Computed values

- rhombohedral ordered AgCl0.5Br0.5(11-20) surface (R-3m, no. 166), 4.1 Å thick layer: PBE ionization energy 6.6 eV
- aluminium nitride (AlN), (11-20) facet, 11.0 Å thick layer: HSE06 ionization energy 6.6 eV; vs expt.: AlN (P63mc): ionisation energy 9.5 eV (air-exposed epitaxial film, unchanged after sputter and anneal, synchrotron ARUPS)